Simulation summary

isolated slab with 6 metal-atom layers built from bulk P21/c HfO<sub>2</sub> in the (001) orientation, with 1 × (O replaced by 2 F) on each face per 26 Å² cell
functional: r2SCAN+rVV10
remark: not checked against measurements
interlayer spacing between cation layers 1 and 2 (numbered from the surface, averaged over both faces): 2.577 angstrom
interlayer spacing between cation layers 2 and 3 (numbered from the surface, averaged over both faces): 2.595 angstrom
interlayer spacing between cation layers 3 and 4 (numbered from the surface, averaged over both faces): 2.592 angstrom